| formula | space group | case | functional | remark | result |
|---|---|---|---|---|---|
| aqueous [Ir(OH)$_{2}$(H$_{2}$O)$_{4}$]⁺ ion | - | oct., spin mult. 1 | B3LYP-D4/C-PCM with no outer waters | - | iridium–hydroxide bond length 2.004 Å; shortest Ir–O$_{w}$ bond distance 2.071 Å; length of the longest iridium–water bond 2.141 Å |
| pair of neutral Si and Mn atoms in vacuum | - | lowest electronic state found, classical scattering, repulsive part of the potential, vs. center-of-mass energy | scalar-relativistic LDA | not checked against measurements | transport cross section at 100 eV 2.91 Å²; transport cross section at 300 eV 1.75 Å²; transport cross section at 1000 eV 0.827 Å²; transport cross section at 3000 eV 0.376 Å² |
| TiO$_{2}$:Al (rutile, 2 Al_Ti + 1 V_O in 16 f.u.) | - | (100) film, biaxial strain ε = +1%, minimum-energy configuration among those sampled, P1 | GGA-PBEsol | not checked against measurements; the rutile cell can't hold a distortion that may lower it | strain energy referenced to the fully relaxed, stress-free cell 5.6 meV per formula unit; avg. in-plane stress (tensile +, compressive −) 2.9 GPa |
| ZnO (zinc oxide) | - | Na incorporated on the Zn sublattice (Na$_\text{Zn}$), charge -1, defect conc. 1E20 cm-3, w/o free-carrier scattering | HSE06 (partly with r2SCAN force constants) + T-matrix and Boltzmann transport | the same calculation in r2SCAN missed its lab check on dopants that give free carriers; the defect's scattering is probably a little low | average inverse relaxation time for phonon-defect scattering at 1.5 THz 1.5 ns⁻¹; average inverse relaxation time for phonon-defect scattering at 2 THz 4.3 ns⁻¹; average inverse relaxation time for phonon-defect scattering at 3 THz 20 ns⁻¹; average inverse relaxation time for phonon-defect scattering at 4 THz 23 ns⁻¹ |
| trifluoroacetylacetone (enol) adsorbed on hydroxylated anatase TiO2(001), with 4.7 terminal OH per nm² | - | molecularly adsorbed at 0.78 per nm² | r2SCAN+rVV10 | the real surface's reconstruction is left out | shortest bond from adsorbate O to surface Ti 2.32 Å; shortest H-bond distance r(H···O), surface-donated 2.14 Å; largest-magnitude change in C-O bond length on adsorption (signed) 0.018 Å; largest change in carbon-carbon bond length on adsorption -0.014 Å |
| D022 NbPd$_{3}$ | I4/mmm | at the r2SCAN equilibrium geometry | LAK + Boltzmann transport with a constant mean free path | the same calculation in r2SCAN missed its lab check | Hall carrier concentration n$_{H}$ at 295 K (from the magnitude of the mean R$_{H}$) 11.4 ×10²² cm⁻³; Hall mobility μ$_{H}$ at 295 K per nanometer of mean free path 0.410 cm²/(V s) |
| HfZrO$_{4}$ (HZO) | Pc | interstitial N (N$_\text{i}$), polar orthorhombic phase, Hf and Zr in alternate (001) planes, charge +2, spin 1/2, about C1 symmetry, nucleus: O with 2 Hf at 2.14 to 2.30 Å, 2 Zr at 2.20 to 2.21 Å and 1 N at 2.36 Å, 2.36 Å from the atom with the most spin | PBEsol on HSE06 geometries | - | ¹⁷O Fermi contact term -11.1 MHz; ¹⁷O dipolar hyperfine coupling T (A∥ = a$_{iso}$ + 2T) -6.76 MHz; ¹⁷O NQCC -1.23 MHz; Voronoi spin population of the atom 0.041 electrons |
| amorphous In-Ga-Zn oxide (In:Ga:Zn = 3:1:1) | - | O atom (bonded to 3 In; to 4 In without the defect; 2.44 Å from the defect) at an O vacancy holding one H (charge -1; as H on metal; the missing O was bonded to 3 In and 1 Ga; nearest metals Ga at 1.4 Å, In at 2.0 Å, In at 2.5 Å, In at 3.6 Å and Ga at 3.9 Å) | LAK on r2SCAN geometries | such values missed their lab check; a learned potential made the glass; metals trap two of the electrons, and in HSE06 such forms are almost never as stable as charge +1 | C_Q (e²qQ/h) of ¹⁷O 1.87 MHz |
| Σ3 [1$\bar{1}$0] (552)/(112) asymmetrical tilt grain boundary in bcc molybdenum | - | - | PBEsol + Landauer transport | the same calculation in r2SCAN missed its lab check | RA product 0.842 fΩ m²; mean probability of electron backscattering into the (552) grain for incidence from that grain 50.8 %; mean probability of electron backscattering into the (112) grain for incidence from that grain 51.1 %; Landauer G/A 0.6055 ×10¹⁵ S/m² |
| amorphous oxide with a metal composition of In:Ga:Zn = 2:3:1 | - | 12 O atoms (those within 4 Å of the defect) at an O vacancy (charge +2; the missing O was bonded to 2 In, 1 Ga and 1 Zn; nearest metals Ga at 1.7 Å, Zn at 2.1 Å, In at 2.4 Å, In at 2.5 Å and In at 3.5 Å) | r²SCAN | not checked against measurements; a learned potential made the glass; includes a lasting rearrangement of the glass; without the cell's charged background, about 0.2 eV higher per unit of positive charge | mean initial-state ΔE$_{B}$(O 1s) relative to the same atoms with no defect 0.10 eV |
| amorphous MoO$_{3}$ surface bearing 4.1 OH groups per square nanometer, a model of the native oxide on Mo metal | - | reaction O-[C3H9Si]* + MoO2Cl2 → O-MoOCl2(O[C3H9Si])* at a full inhibitor layer of (dimethylamino)trimethylsilane (bound by SiMe3(NMe2) + H* → SiC3H9* + C2H7N; 2.7 per nm²), less one molecule per cell,, surface cell area 1.46 nm² | r2SCAN+rVV10 | not checked against measurements; from a constrained structure, not a true saddle; one patch of a glass that a learned potential made | apparent activation energy relative to the separated reactants 1.40 eV; energy barrier with respect to the adsorbed state 2.37 eV |
| vacant O site near the boundary between non-crystalline SiO$_{2}$ and non-crystalline InGaZnO$_{4}$ | - | 5.9 Å into the amorphous SiO2 from interface 2, total charge 0, reaction: Si-Si + HF → Si-F + H-Si | r2SCAN+rVV10 | one path at one site in one model; may include a change elsewhere in the stack; the reactants have a lower arrangement; not checked against measurements | initial-state energy relative to the isolated neutral site and gas-phase HF -0.41 eV |
| Ga-Zn-O in the amorphous phase (Ga:Zn at. ratio 2:1) | - | Zn atom (bonded to 4 O; to 5 O without the defect; 3.20 Å from the defect) at interstitial H (charge -1; as H on metal; nearest metals Ga at 1.6 Å, Ga at 1.9 Å, Ga at 2.6 Å, Zn at 2.7 Å and Zn at 3.2 Å) | LAK on r2SCAN geometries | such values missed their lab check; a learned potential made the glass; usually not the lowest form at this charge | ⁶⁷Zn NMR quadrupolar coupling parameter C_Q -20.4 MHz |
| 4H-SiC | P63mc | interstitial Ta, 4H polytype, charge 0, spin 1/2, about C3v symmetry, nucleus: Ta with 6 C at 2.19 to 2.36 Å and 6 Si at 2.25 to 2.48 Å, part of the defect and with the most spin | HSE | transition-metal guests' couplings missed their lab check; much of the isotropic part may be the PAW potential's error; the PAW potential made test molecules' isotropic parts too large; the orbital term is left out, and may be large; the isotropic part lacks core polarization; in a test radical the isotropic part was over 25% off the all-electron value | isotropic hyperfine coupling constant of ¹⁸¹Ta -153 MHz |
| amorphous oxide with a metal composition of In:Ga:Zn = 3:1:2 | - | O atom (neighbours Zn at 1.89 Å (which has 5 O), Ga at 2.01 Å (5 O), In at 2.13 Å (5 O), Ga at 2.13 Å (5 O); 3.83 Å from the defect) at an O vacancy holding two H (charge 0; as two H on metals; the missing O was bonded to 2 In and 1 Ga; nearest metals In at 1.8 Å, Ga at 2.1 Å, In at 2.4 Å, Ga at 3.1 Å and Zn at 3.4 Å) | LAK on r2SCAN geometries | such values missed their lab check; a learned potential made the glass; includes a lasting rearrangement of the glass | C_Q (e²qQ/h) of ¹⁷O 2.44 MHz; quadrupolar asymmetry 0.46 |
| separation of the isolated, weakly bound cluster anion GaH$_{3}$(AsH$_{3}$)⁻ into GaH$_{2}$(AsH$_{3}$) and H⁻ | - | - | ωB97M-V//ωB97X-D3(BJ) | not checked against measurements | dissociation energy (T = 0 K) 3.20 eV |
| gaseous HfOCl | - | name: chlorooxohafnium | binary-encounter-Bethe (BEB) theory on Hartree-Fock orbitals with an ωB97M-V threshold | not checked against measurements; Hartree-Fock's electronic state may differ from DFT's | electron-impact TICS at 8 eV 0.0426 Å²; electron-impact TICS at 10 eV 0.421 Å²; electron-impact TICS at 12 eV 0.751 Å²; electron-impact TICS at 15 eV 1.88 Å²; electron-impact TICS at 20 eV 4.03 Å²; electron-impact TICS at 30 eV 6.56 Å² |
| polar Pca2₁ HfO$_{2}$ containing Ca on 3.12% of cation sites together with compensating O-site vacancies on 1.56% of O sites | - | biaxially strained (-3%) (001) film, single Hf$_{31}$CaO$_{63}$ SQS, coherent polarization reversal through the tetragonal structure | r²SCAN | not checked against measurements | ΔE$_{sw}$ (switching barrier) 75.2 meV per formula unit; energy of the switched state relative to the initial state, with the dopant sites unchanged 23.7 meV per formula unit; spontaneous polarisation along c, taken as half the switched charge 56.8 μC/cm² |
| Sr1 Zn2 | Imma | structure optimized with r2SCAN, axes chosen so that b > c > a | r2SCAN+SOC + Boltzmann transport with a constant relaxation time | the same calculation in r2SCAN missed its lab check on Hall coefficients for a constant mean free path; a component's sign depends on the scattering that is assumed | ordinary Hall coefficient R$_{0}$ at 295 K in a weak field parallel to a (negative for electron-like carriers) -3.04 ×10⁻¹⁰ m³/C; low-field Hall coefficient R$_{0}$ for H ∥ b at T = 295 K 5.72 ×10⁻¹⁰ m³/C; low-field ordinary Hall coefficient R$_{H}$ at 295 K for B ∥ c 4.39 ×10⁻¹⁰ m³/C; directionally averaged low-field Hall coefficient R$_{0}$ at T = 295 K 2.36 ×10⁻¹⁰ m³/C |
| PtSi (platinum silicide) | Pnma | freestanding 0.84-nm-thick (100)-oriented thin film, [010] transport at 300 K, 12 atomic layers, two Si-terminated surfaces with an as-cut outer Si–Pt interlayer distance of 0.96 Å | RPBE on rescaled r2SCAN geometries | not checked against measurements | Sharvin conductance per width G$_{Sh}$/W at a Fermi-level offset of -0.2 eV 6.07 G₀/nm; Sharvin conductance per width G$_{Sh}$/W at a Fermi-level offset of -0.1 eV 5.87 G₀/nm; Sharvin conductance per width G$_{Sh}$/W at a Fermi-level offset of +0.1 eV 5.39 G₀/nm; Sharvin conductance per width G$_{Sh}$/W at a Fermi-level offset of +0.2 eV 4.70 G₀/nm |
| pair of neutral Sc and I atoms in vacuum | - | state: lowest found, energy reference: free atoms | scalar-relativistic ωB97M-V | not checked against measurements | pair potential V(r) at r = 1.2 Å 85.85 eV; pair potential V(r) at r = 1.3 Å 59.04 eV; pair potential V(r) at r = 1.4 Å 41.01 eV; pair potential V(r) at r = 1.5 Å 28.11 eV; pair potential V(r) at r = 1.6 Å 18.42 eV; pair potential V(r) at r = 1.8 Å 6.757 eV |
| solute C$_{6}$H$_{15}$NO$_{3}$ in liquid H2O | - | singlet, protonated at alcohol O ×3; ligand, in any protonation state: triethanolamine | B3LYP-D4/C-PCM with 12 explicit outer waters | - | mean number of H-bonds donated by the solute to the outer waters 1; avg. no. of H-bonds accepted from outer H₂O 5 |
| first transition state in the aqueous cleavage of the Zr-O bond of Zr(OH)3-OSi(OH)3 (a cluster model of a silicate of Zr) by HCl | - | 3 further explicit waters, etchant at 1 mol/L, its parts already together, a path on which the metal first binds the new group; at this point: Zr-Cl forms | B3LYP-D4/C-PCM | - | interatomic distance r(Zr-O) for the bond to the departing group 1.992 Å; magnitude of the unstable-mode frequency 80 cm^-1; interatomic distance r(Zr-Cl) for the developing bond 3.703 Å; entering group–reaction centre–leaving group angle 73 deg |
| Ru(C$_{6}$H$_{6}$) on Ru(10$\bar{1}$1) | - | - | rev-vdW-DF2 | - | shortest bond from adsorbate Ru to surface Ru 2.40 Å; shortest C–Ru bond length between adsorbate and surface 2.12 Å; longest C–C bond in the adsorbed species 1.47 Å; Ru–C bond length in the adsorbate 2.10 Å |
| Si (silicon) | - | B-Ge pair (B$_\text{Si}$–Ge$_\text{Si}$), charge -1, C3v symmetry, atom: the defect's B, with 3 Si and 1 Ge as neighbours | r²SCAN | - | Einstein wavenumber ν̃_E in the stiffest direction with the remaining atoms held fixed 575 cm^-1; second-highest vibrational wavenumber from the single-atom partial Hessian (all other atoms frozen) 574 cm^-1; single-atom vibrational frequency in the softest direction with all other atoms frozen 534 cm^-1 |
| HexSH adsorbed on bare Cu2O(111) | - | molecularly adsorbed at 0.81 per nm² | rev-vdW-DF2//r2SCAN+rVV10 | not checked against measurements | adsorption energy E$_{ads}$ (negative = exothermic) -1.79 eV |
| pair of neutral K and Te atoms in vacuum | - | state: lowest found, energy reference: free atoms | scalar-relativistic Hartree-Fock | not checked against measurements | pair potential V(r) at r = 2 Å 5.840 eV; pair potential V(r) at r = 2.2 Å 2.535 eV; pair potential V(r) at r = 2.4 Å 0.673 eV; pair potential V(r) at r = 2.6 Å -0.330 eV |
| Ga-Zn-O in the amorphous phase (Ga:Zn at. ratio 1:2) | - | O atom (of a hydroxyl; neighbours Zn at 2.06 Å (which has 4 O), Zn at 2.21 Å (4 O), Zn at 2.30 Å (5 O); H at 0.973 Å; 0.97 Å from the defect) at interstitial H (charge +1; as a hydroxyl; nearest metals Zn at 2.5 Å, Zn at 2.5 Å, Zn at 2.7 Å, Zn at 2.9 Å and Zn at 3.2 Å) | HSE06 on r2SCAN geometries | such values missed their lab check; a learned potential made the glass; includes a lasting rearrangement of the glass | C_Q (e²qQ/h) of ¹⁷O -6.20 MHz; quadrupolar asymmetry 0.44 |
| gas-phase reaction Si(NHtBu)4 → Si(NHtBu)3 + NHtBu | - | - | a collision-limit estimate on ωB97M(2)//PBE0-D3(BJ) | not checked against measurements | log10 of the upper-bound first-order rate constant (s⁻¹) in the high-pressure limit at 200 °C -27.1; log10 of the upper-bound first-order rate constant (s⁻¹) in the high-pressure limit at 300 °C -18.7; log10 of the upper-bound first-order rate constant (s⁻¹) in the high-pressure limit at 400 °C -12.7 |
| (Mg, Ta)-codoped w-AlN with Mg on 16.7% and Ta on 8.33% of cation sites | - | (0001) film, +1% biaxial strain, one Al$_{36}$Mg$_{8}$Ta$_{4}$N$_{48}$ SQS | DFT-LDA | not checked against measurements | longitudinal acoustic velocity along c (open circuit) 8.48 km/s |
| bare m-WO$_{3}$(001) surface | - | ordered monolayer of the carboxylic acid C3H6O2 (R-COOH → RCOO* + H*, R = ethyl, H* on a surface anion) | rev-vdW-DF2 | this kind of calculation missed its lab check; at one density or more, protons moved, so the layer isn't quite the equation's product | molecular surface concentration (1.84 or 3.69, whichever has the lower energy per molecule) 3.69 molecules/nm² |
| R3m phase of InGaZnO$_{4}$ with thallium impurities occupying 6.25% of the indium lattice sites (7.7×10²⁰ per cm³) | - | crystalline, Ga and Zn in distinct layers, ordered neutral dopants, lattice constants fixed at pristine r2SCAN values, SOC neglected | LAK on r2SCAN geometries | not checked against measurements | zone-folding-corrected conduction-band group velocity relative to the undoped band's, at the Fermi level that one electron per dopant would give 0.93; spectral weight of the unfolded conduction band at the hypothetical E$_{F}$ for n = N$_{dopant}$ 90 %; Tl-projected weight of the conduction band at the E$_{F}$ expected for one electron per dopant 11 %; conduction-band character from the original atom on the dopant site before substitution, at the one-electron-per-dopant Fermi level 1.8 % |